Compound; Case; Functional; Remark; Absolute in-plane polar displacement of the cations with respect to the anions at mid-film [angstrom]; Magnitude of the cation off-centring relative to the anions, perpendicular to the surface, at the centre of the film [angstrom]
free-standing Hf0.5Zr0.5O2 slab (parent phase: non-polar orthorhombic Pbcn, orientation: (101), cation layers: 8); indexed on a 4.9 × 5.7 × 5.2 Å cell, Hf and Zr in alternate planes, bare; r²SCAN+rVV10; "not checked against measurements; it may have no barrier to the lower form; only metastable"; 0.068; 0.009
freestanding (101)-oriented tetragonal ZrO2 (P42/nmc) thin film with a thickness of 8 cation layers; indexed on a 3.6 × 3.6 × 5.2 Å cell, with 4 × (O replaced by 2 F) on each face per 45 Å² cell; r²SCAN+rVV10; "not checked against measurements; it may have no barrier to the lower form; only metastable"; 0.026; 0.009
free-standing HfO2 slab (parent phase: non-polar orthorhombic Pbcn, orientation: (101), cation layers: 7); indexed on a 4.9 × 5.7 × 5.2 Å cell, bare; r²SCAN+rVV10; not checked against measurements; 0.087; 0.005
unsupported (101) slab of rutile TiO2 (space group P42/mnm) containing 5 cation layers; bare; r²SCAN+rVV10; not checked against measurements; 0.052; 0.004